Calculated properties

Crystal, Symmetry, Functional, Electron drift mobility along the source–drain axis [cm²/(V s)], Fröhlich scattering rate of electrons in the channel [per ps]
Br2GeHo2, No. 166, HSE06, 130, 61.5